Simulation summary

Compound & Symmetry & System & Functional & rms vibrational amplitude of gallium along a single axis at 0 K with the HSE06 hybrid functional [Å] & rms vibrational amplitude of gallium along a single axis at 298 K with the HSE06 hybrid functional [Å] \\
\hline
monoclinic GaSbO$_4$ & P2$_1$/c & element: Ga & harmonic phonons in HSE06 (as a correction to r2SCAN's) & 0.0362 & 0.062 \\